Computed values

[LDA] MoW2Nb2(0 1 0) slab (Fmm2), slab thickness = 4.5 Å: vacuum work function = 4.37 eV
[r2SCAN-L] Al2Cu2PtRhTi2 (P-4m2): calculated energy gap = 0.00 eV
[LDA] CrBaS2 (P4/nmm), La_{Ba}, 1 out of 8 (remark: doubtful): net spin magnetic moment per cell = 0.166 μB, maximum atom-resolved spin moment = 3.399 μB
[r2SCAN+D3(BJ)+SOC] Sn4Au3Ba2Ge (P-4m2), neutral Vac_{Sn} (site 2 of 3), periodic cell with 30 atoms: density of states N(E) averaged over approximately E_F ± 0.4 eV = 0.374 states/eV per atom
[HSEsol] La5CoAu2 (Pbam), (100) surface, 9.0 Å film (remark: doubtful: it includes the strain energy of another functional's geometry): surface energy = 0.71 J/m2
[optPBE-vdW] Hf2As (P31m): density of states N(E) averaged over approximately E_F ± 0.4 eV = 0.746 states/eV per atom
[PBEsol] Al2Ag2Co(11-20) slab (R3m), slab thickness = 7.0 Å: surface energy = 1.22 J/m2
[MACE-MPA-0 (machine-learned potential)] Zn5HgSe3Te3 (P3m1), neutral Se_{Zn} (site 3 of 5), vs. pure elements, 36 atoms/cell: formation energy = 2.44 eV
[PET-OMat-S (machine-learned potential)] HfSn2F8, Pb_{Sn} in a sheet, 1 out of 8: energy of substitution = -0.12 eV
[BEEF-vdW] Zr4O (Pm-3m), S_{O}, 1 out of 7: density of states N(E) averaged over approximately E_F ± 0.4 eV = 0.849 states/eV per atom
[PBEsol] Ti2IrCo2PtAl2 (P-4m2), neutral Ir vacancy, 32-atom cell, from the pure elements: formation energy = 2.00 eV
[PBEsol] Al2Au4ScMg (R-3m), neutral Au_{Sc}, vs. pure elements, 32 atoms/cell: formation energy = 2.17 eV
[HSEsol] Mo3TaSe6Te2 (Cm), neutral Vac_{Te} (next to 1 Mo and 2 Ta), periodic cell with 24 atoms (remark: doubtful: the average over energy may be far from the value at the Fermi level itself, and can even change the other way): density of states N(E) averaged over approximately E_F ± 0.4 eV = 0.099 states/eV per atom
[HSE06] CuNb2O6 (copper niobate) (P-1), (1 0 0) surface plane, slab thickness = 14.6 Å (remark: not the ground state): surface energy = 0.74 J/m2
[r2SCAN+D3(BJ)] Ga5PAs4 (I-4m2), (100) surface, 7.9 Å film: surface energy = 0.89 J/m2
[HSE06] BaPd2Al5 (Immm), neutral Pd vacancy, 32-atom cell, from the pure elements (remark: doubtful: it includes the strain energy of another functional's geometry): formation energy = 3.06 eV